Calculated properties

Within PW91, a two-dimensional crystal of Sc3SbAs2Se3Te6 (remark: doubtful: it includes the strain energy of another functional's geometry) is found to have a mixing energy relative to isostructural ScSbSeTe2 and ScAsSeTe2 sheets of -0.989 meV/atom.